First-principles data

LiLa₂FeO₆ in R3̄, no. 148, vanadium replacing lithium, 1 in 4 | r²SCAN (remark: not the ground state) | a: 5.497 Å | c: 13.21 Å | mean distance between the dopant and its 6 nearest neighbours: 1.870 Å | change in average atomic volume: 2.796 %
Ta₂Ni₅ in Ibam, no. 72 | r²SCAN | a: 6.356 Å | b-axis length: 10.93 Å | c: 5.015 Å | D_calc: 12.49 g/cm³ | avg. NN distance rNN: 2.437 Å | shortest interatomic distance: 2.390 Å
Rb₂MgZn₂Se₄ in C2/m, no. 12, Cu_{Mg}, 1 in 4 | HSE | a: 16.12 Å | b-axis length: 3.990 Å | c: 7.876 Å | mean distance between the dopant and its 10 nearest neighbours: 3.077 Å | change in average atomic volume: -0.116 %
Sn3Si4C3 in Cm | r²SCAN | a: 6.327 Å | b-axis length: 3.653 Å | c: 15.64 Å
LaPdAl₁₁ in C2/m, no. 12, Ni_{Pd}, 1 in 4 | r²SCAN | a: 5.207 Å | b-axis length: 12.75 Å | c: 7.183 Å | mean distance between the dopant and its 10 nearest neighbours: 2.638 Å | change in average atomic volume: -0.637 %
SrPt6Ga4 in P-6m2 | r²SCAN | a: 7.321 Å | c: 3.966 Å
MoCoGa in F4̄3m, no. 216 | r²SCAN | a: 5.582 Å
Fe₂AlGe in Fm3̄m, no. 225, Co_{Fe}, 1 in 16 | GGA-PBEsol | a: 5.654 Å | mean distance between the dopant and its 8 nearest neighbours: 2.460 Å | change in average atomic volume: -0.043 %
V4Pd in Fmmm | GGA-PBEsol | a: 3.062 Å | b-axis length: 4.244 Å | c: 20.43 Å | D_calc: 7.761 g/cm³ | avg. NN distance rNN: 2.511 Å | shortest interatomic distance: 2.485 Å
In₇P₃As₃Sb in Imm2, no. 44, S_{P} (site 2 of 3), 1 in 6 | r²SCAN | a: 4.330 Å | b-axis length: 4.328 Å | c: 42.60 Å | mean distance between the dopant and its 4 nearest neighbours: 2.660 Å | change in average atomic volume: 1.223 %
H₂CuFe₂As₂O₁₀ in P1̄, no. 2 | r²SCAN (remark: not the ground state) | a: 5.143 Å | b-axis length: 5.285 Å | c: 7.551 Å
IrNi₃Ge₂ in Pmc2₁, no. 26 | r²SCAN | a: 3.781 Å | b-axis length: 7.208 Å | c: 5.455 Å
Ba₂NiCu in R3m, no. 160 | r²SCAN | a: 4.341 Å | c: 25.25 Å | D_calc: 4.799 g/cm³ | avg. NN distance rNN: 2.870 Å | shortest interatomic distance: 2.506 Å
Ti2In5 in P4/mbm, V substituting for In (site 2 of 2), 1 in 20 | GGA-PBEsol | a: 9.903 Å | c: 2.958 Å | mean distance between the dopant and its 10 nearest neighbours: 2.935 Å | change in average atomic volume: -0.889 %
Ga2Ti2O7 in P21/c, Cd substituting for Ga, 1 in 8 | HSE | a: 5.216 Å | b-axis length: 9.848 Å | c: 5.505 Å | mean distance between the dopant and its 5 nearest neighbours: 2.261 Å | change in average atomic volume: 0.141 %
PtPd₅Ag₄ in P4/mmm, no. 123 | r²SCAN | a: 2.803 Å | c: 20.12 Å | D_calc: 12.18 g/cm³ | avg. NN distance rNN: 2.793 Å | shortest interatomic distance: 2.770 Å